Simulation summary

According to r²SCAN, rhombohedral Ti<sub>2</sub>ScN (R3m) has a formation energy per atom of -0.99 eV per atom.
According to PET-OMat-S (machine-learned potential), tetragonal FeRhNi<sub>2</sub> (P4/mmm) has a formation energy per atom of -0.06 eV per atom.
According to PET-OMat-S (machine-learned potential), trigonal Ti<sub>5</sub>Cu<sub>3</sub>Co<sub>2</sub> (P3m1) has a formation energy per atom of 0.10 eV per atom.
At the PET-OMat-S (machine-learned potential) level, tetragonal In<sub>2</sub>SiSTe<sub>2</sub> (I4mm) shows a formation energy per atom of -0.18 eV per atom.